Calculated properties

We ran DFT-r2SCAN on triclinic CuMnGaSe$_3$ (copper manganese gallium selenide) [P1] and found that its largest spin moment on one atom is 4.333 μB.